Calculated properties

According to ωB97M-V/C-PCM//B3LYP-D4 with no outer waters and a literature proton hydration energy, the aqueous equilibrium [Ir(OH)4(H2O)2]⁻ ⇌ [Ir(OH)5(H2O)]²⁻ + H⁺ (remark: the same calculation in ωB97M-V/SMD missed its lab check) has a pK_a at 25 °C of 17.8.